Calculated properties

crystal, symmetry, case, theory, remark, result
LaScAl2, Fm-3m, -, SCAN+rVV10, -, N(E) within ~0.4 eV of E_F 0.456 states/eV per atom
Gd2Co2B3C, P1, -, DFT (PBEsol), -, formation energy per atom -0.34 eV atom⁻¹
LaRu2GeSi, I4mm, -, HSE12, -, N(E) within ~0.4 eV of E_F 0.316 states/eV per atom
Ba3SrNi2H8, Amm2, -, DFT (PBEsol), doubtful, directionally averaged hole effective mass (harmonic mean) 1.196 m_0
Zn3AlGa4, R-3m, -, HSE06 hybrid DFT, -, formation energy per atom 0.07 eV atom⁻¹
SnPbS2, Pmmm, "neutral missing S atom (next to 6 Sn), 24-atom supercell, referenced to the pure elements", vdW-DF-cx, doubtful: it includes the strain energy of another functional's geometry, formation energy 2.48 eV
HfGeO4 (hafnium germanate), P-42_1m, "substitutional Sb impurity at the Ge site, substituted fraction x = 1/4", rev-vdW-DF2, doubtful: it includes the strain energy of another functional's geometry, substitution energy E_sub 2.10 eV
GaTaO4 (gallium orthotantalate), Cmmm, "substitutional N impurity at the O site (next to 1 Ga and 2 Ta), substituted fraction x = 1/16", HSE06 hybrid DFT, -, unit-cell parameter a 6.465 Å; unit-cell edge length b 6.692 Å; c lattice constant 3.037 Å; average nearest-neighbor distance at the 3-coordinate dopant site 2.048 Å; relative change in volume per atom 0.590 %